DFT results

Pt2CuAl (space group P4/mmm), Na substituting for Al, 1 in 8 by r2SCAN+D3(BJ)-ATM → mean density of states in a window of roughly ±0.4 eV centred on E_F 0.241 states/eV per atom
Sn6GaBi (space group P4/mmm) by PBEsol → volume per atom 26.0 Å3/atom